First-principles data

Formula	Space group	Theory	Remark	Result
La$_4$TeSe$_3$Cl$_4$	Fmm2, #42	r2SCAN+D3(BJ)	doubtful	hole effective mass (harmonic mean over directions) 0.595 m_e
Al$_3$PAsSb	C222$_1$, #20	BEEF-vdW	-	hole effective mass (harmonic mean over directions) 0.297 m_e
Mg$_3$CdO$_4$	Pmm2, #25	TASK	-	hole effective mass (harmonic mean over directions) 1.008 m_e
MnZn$_3$Se$_4$	P-43m, #215	GGA-PBEsol	-	hole effective mass (harmonic mean over directions) 0.745 m_e; Hill shear modulus 22.47 GPa; VRH Young's modulus 55.06 GPa; C11 59.47 GPa; C12 20.29 GPa; C44 24.63 GPa